{"compound": "(0001) Ga4V7O16 surface", "space_group": "R-3m, #166", "method": "r²SCAN", "remark": "on (0001), next to Ga and O", "barrier to splitting gaseous H2 in r2SCAN [eV]": 0.57, "barrier to splitting adsorbed H2 in r2SCAN [eV]": 0.70, "transition-state energy for splitting H2 in r2SCAN [eV]": 0.57, "energy of H2's fragments side by side in r2SCAN [eV]": -1.32}
{"compound": "LiNiSn", "space_group": "Pmmn", "system": "(010) surface, no spin", "method": "r²SCAN", "surface energy [J/m2]": 0.73}
{"compound": "RbZr10O4N8", "space_group": "P2/m, #10", "method": "r²SCAN", "density [g/cm³]": 6.20, "energy above competing phases [meV/atom]": 36, "cohesive energy [eV/atom]": 6.97, "states at Fermi level [per eV per atom]": 0.14}
{"compound": "LuScMg4Rh4", "space_group": "Amm2", "system": "(010) surface", "method": "r²SCAN", "surface energy [J/m2]": 1.21}
{"compound": "Ta2Se", "space_group": "P4/ncc, #130", "method": "r2SCAN+D4", "barrier to sliding [meV/Å²]": 0.54, "barrier to sliding, at the harder gap if there are two [meV/Å²]": 0.54}
{"compound": "ScZrTe2", "space_group": "P-3m1, #164", "method": "r²SCAN", "density [g/cm³]": 6.57, "energy above competing phases [meV/atom]": 121, "cohesive energy [eV/atom]": 4.66, "states at Fermi level [per eV per atom]": 0.80}
{"compound": "Mo3O8", "space_group": "Cmmm", "method": "HSE", "volume [Å³/atom]": 13.1}
{"compound": "Na2LaNiAl21O35", "space_group": "P-1, #2", "method": "HSE", "calculated least direct gap [eV]": 4.99}
{"compound": "Th2GeO2S", "space_group": "P4/nmm, #129", "method": "r²SCAN", "net moment [μB/atom]": 0.00}
{"compound": "BaHfSb2", "space_group": "R-3m, #166", "method": "r²SCAN", "volume [Å³/atom]": 32.3}
{"compound": "Nb2SiTe4", "space_group": "P21/c, #14", "method": "r2SCAN+rVV10", "bulk modulus [GPa]": 40}
{"compound": "Zr3PbB5", "space_group": "P-6m2", "method": "r²SCAN", "mean surface energy of the equilibrium shape [J/m²]": 0.64, "share of the equilibrium shape on its main form of face [%]": 82, "elongation of the equilibrium shape": 1}
{"compound": "KMgSb", "space_group": "P4/nmm, #129", "method": "HSE", "calculated band gap [eV]": 1.87}
{"compound": "Ba2CaIn2O6", "space_group": "I4/mmm", "system": "(001) surface", "method": "r²SCAN", "surface energy [J/m2]": 0.65}
{"compound": "(10-12) Zr2CO surface", "space_group": "P63mc, #186", "method": "r²SCAN", "surface energy [J/m2]": 2.15}
{"compound": "Ra3Ge2Po6", "space_group": "R-3c", "method": "r²SCAN", "bulk modulus [GPa]": 17}